Crystal & Symmetry & System & Method & Remark & Result \\
\hline
orthorhombic SrTiO$_3$ (strontium titanium oxide) & Imma, orthorhombic & strontium self-interstitial (Sr$_\text{i}$) & HSE06 & By its imaginary polar vibration the perfect crystal would distort at 0 K, and these numbers are for the undistorted form & ε(2+/+) − E$_v$ 3.38 eV; E$_c$ − ε(2+/+) 0.00 eV; ε(+/0) − E$_v$ 3.38 eV; E$_c$ − ε(+/0) 0.00 eV \\
wurtzite cadmium(II) selenide & - & hydrogen interstitial (H$_\text{i}$) & HSE06 & - & ε(+/0) − E$_v$ 1.57 eV; E$_c$ − ε(+/0) 0.02 eV \\
wurtzite gallium(III) nitride & - & molybdenum substitutional on gallium (MoGa) & HSE06 & further charges may be stable & ε(3+/2+) − E$_v$ 0.92 eV; E$_c$ − ε(3+/2+) 2.27 eV; ε(2+/+) − E$_v$ 1.31 eV; E$_c$ − ε(2+/+) 1.89 eV \\
KBiS2 & R-3m & S vacancy & HSE06 & further charges may be stable & ε(2+/0) − E$_v$ 1.55 eV; E$_c$ − ε(2+/0) 0.59 eV \\